{"formula": "GaAl6P7", "sg": "#119", "xc": "r²SCAN", "harmonic mean of the directional hole effective masses [m₀]": 0.353}
{"formula": "Li2BaSe2", "sg": "#164", "xc": "r²SCAN+rVV10", "harmonic mean of the directional hole effective masses [m₀]": 0.585}
{"formula": "CaVO2", "sg": "#166", "xc": "r²SCAN", "remark": "not the ground state", "cell volume per atom [Å^3/atom]": 12}
{"formula": "SrSb3", "sg": "#12", "xc": "r²SCAN+SOC", "remark": "doubtful: it includes the strain energy of another functional's geometry", "heat of formation [eV per atom]": -0.5}
{"formula": "MnTe", "sg": "Cmc21", "case": "+2.4% biaxial strain in the (100) plane", "xc": "PBEsol", "longest Te–neighbour distance in the first coordination sphere [Å]": 2.688, "strain perpendicular to the (100) plane [%]": -2.693}
{"formula": "InGa2Te2", "sg": "R3m", "xc": "r²SCAN", "heat of formation [eV per atom]": -0.2}
{"formula": "Co2RhNi3Mg6", "sg": "#71", "case": "-2% biaxial strain in the (001) plane", "xc": "r²SCAN", "lattice parameter a [Å]": 4.179, "lattice constant b [Å]": 5.912, "c lattice constant [Å]": 12.94, "mass density [g/cm^3]": 5.636, "mean distance to the closest neighbouring atom [Å]": 2.555, "minimum first-shell distance around Mg [Å]": 2.545}
{"formula": "RuTiAl", "sg": "I4mm", "case": "+2.25% shear strain between [110] and [001]", "xc": "vdW-DF2", "density of states within about 0.2 eV of the Fermi energy [states/eV per atom]": 1.211, "Fermi velocity averaged over the Fermi surface [10⁵ m/s]": 1.729, "spin polarization P close to the Fermi level [%]": -3.58, "largest atomic spin magnetic moment [μ_B]": 0.286}
{"formula": "Au3Ag4", "sg": "#71", "xc": "SOGGA", "cell volume per atom [Å^3/atom]": 16}
{"formula": "GdCuMnGe2", "sg": "I-4m2", "xc": "PBEsol", "density of states within about 0.2 eV of the Fermi energy [states/eV per atom]": 0.527, "spin polarization P close to the Fermi level [%]": -28.32, "largest atomic spin magnetic moment [μ_B]": 7.059}
{"formula": "Ag2ZnSiTe4", "sg": "#82", "xc": "r²SCAN", "harmonic mean of the directional hole effective masses [m₀]": 0.240, "maximum phonon frequency at Γ (simulation cell) [1/cm]": 333.5}
{"formula": "YZn5", "sg": "#216", "xc": "HSE06", "calculated electronic band gap [eV]": 0.0}
{"formula": "Ba4BiAsO8", "sg": "#65", "case": "-1.5% uniaxial strain along [100]", "xc": "PBEsol", "lowest optical-branch frequency at the BZ center (negative for an imaginary mode) [1/cm]": -57.38}
{"formula": "FeRu3Ga12", "sg": "#38", "xc": "PET-OMat-S+D3(BJ) (machine-learned potential)", "cell volume per atom [Å^3/atom]": 17}
{"formula": "Cu4S3O", "sg": "#121", "xc": "HSE06", "lowest optical-branch frequency at the BZ center (negative for an imaginary mode) [1/cm]": 103.2}
{"formula": "AgAlSiSe4", "sg": "#82", "xc": "PBEsol", "heat of formation [eV per atom]": -0.5}